First-principles data

* Al8Fe4Hf in I4/mmm, #139, pressure: 10 GPa: HSE06 hybrid DFT DOS within ~0.4 eV of EF 0.291 states/eV per atom, spin polarisation of the electronic states near the Fermi level -7.83 %, largest on-site spin moment 2.220 Bohr magnetons